Simulation summary

SevenNet-0 (machine-learned potential) gives V2CO [P-6m2] an elastic stiffness constant C44 of 6.27 GPa and a Hill-averaged Poisson ratio of 0.404. In experiments on Au (Fm-3m), the C44 is 42.4 GPa (cubic, 298 K). GGA-PBEsol predicts that Au (gold) has an elastic stiffness constant C44 of 34.99 GPa. BLYP gives MgGeN2 (magnesium germanium nitride) [R3m, #160] an elastic stiffness constant C44 of 51.07 GPa, a Hill-averaged Poisson ratio of 0.262, a polycrystalline longitudinal sound velocity of 6.904 km/s, an isotropic aggregate V_S of 3.922 km/s and a Debye temperature Θ_D from the average sound velocity of 551.8 K. PET-OMat-S (machine-learned potential) gives CoBi [P6_3/mmc, #194] an elastic stiffness constant C44 of 65.76 GPa, a Hill-averaged Poisson ratio of 0.282, a polycrystalline longitudinal sound velocity of 3.551 km/s, an isotropic aggregate V_S of 1.957 km/s and a Debye temperature Θ_D from the average sound velocity of 243.4 K. PET-OMat-S (machine-learned potential) predicts that CrFe3 [R-3m, #166] (remark: not the ground state) has an elastic stiffness constant C44 of 70.23 GPa, a Hill-averaged Poisson ratio of 0.227, a polycrystalline longitudinal sound velocity of 4.707 km/s, an isotropic aggregate V_S of 2.798 km/s and a Debye temperature Θ_D from the average sound velocity of 417.6 K. PET-OMat-S (machine-learned potential) gives δ-tungsten mononitride an elastic stiffness constant C44 of 87.29 GPa, a Hill-averaged Poisson ratio of 0.337, a polycrystalline longitudinal sound velocity of 5.922 km/s, an isotropic aggregate V_S of 2.938 km/s and a Debye temperature Θ_D from the average sound velocity of 450.2 K. SevenNet-l3i5 (machine-learned potential) gives BaSc4Si3 [P4/mmm] an elastic stiffness constant C44 of 28.10 GPa, a Hill-averaged Poisson ratio of 0.317, a polycrystalline longitudinal sound velocity of 5.376 km/s, an isotropic aggregate V_S of 2.784 km/s and a Debye temperature Θ_D from the average sound velocity of 320.7 K. PET-OMat-S (machine-learned potential) gives FeCo2Pd [P4/mmm, #123] an elastic stiffness constant C44 of 115.3 GPa, a Hill-averaged Poisson ratio of 0.303, a polycrystalline longitudinal sound velocity of 5.370 km/s, an isotropic aggregate V_S of 2.856 km/s and a Debye temperature Θ_D from the average sound velocity of 411.1 K. PBE+D3(BJ) predicts that GeSSe [P3m1, #156] has an elastic stiffness constant C44 of 10.99 GPa. MACE-MPA-0 (machine-learned potential) gives Ba2SbNbO6 [P4/mmm, #123] an elastic stiffness constant C44 of 44.00 GPa. MACE-MPA-0 (machine-learned potential) gives PbTiO2Se [P4/mmm, #123] an elastic stiffness constant C44 of 22.64 GPa, a Hill-averaged Poisson ratio of 0.283, a polycrystalline longitudinal sound velocity of 4.774 km/s, an isotropic aggregate V_S of 2.627 km/s and a Debye temperature Θ_D from the average sound velocity of 341.1 K. MACE-MPA-0 (machine-learned potential) gives Fe2SnSi [P-6m2] an elastic stiffness constant C44 of 48.04 GPa. SevenNet-l3i5 (machine-learned potential) gives ZrTaNb2N4 [P3m1, #156] an elastic stiffness constant C44 of 146.9 GPa, a Hill-averaged Poisson ratio of 0.298, a polycrystalline longitudinal sound velocity of 7.306 km/s, an isotropic aggregate V_S of 3.916 km/s and a Debye temperature Θ_D from the average sound velocity of 582.7 K. GGA-PBEsol predicts that InGa2AsSb2 [I-4m2, #119] (on the lattice of InGa2PSb2) has an elastic stiffness constant C44 of 34.46 GPa, a Hill-averaged Poisson ratio of 0.308, a polycrystalline longitudinal sound velocity of 4.125 km/s, an isotropic aggregate V_S of 2.175 km/s and a Debye temperature Θ_D from the average sound velocity of 240.2 K. DFT-LDA predicts that Si3As4 [P-43m, #215] has an elastic stiffness constant C44 of 49.07 GPa, a Hill-averaged Poisson ratio of 0.241, a polycrystalline longitudinal sound velocity of 5.244 km/s, an isotropic aggregate V_S of 3.061 km/s and a Debye temperature Θ_D from the average sound velocity of 364.8 K. MACE-MPA-0+D3(BJ) (machine-learned potential) predicts that SrAl2ZrO6 [P4/mmm, #123] has an elastic stiffness constant C44 of 141.7 GPa.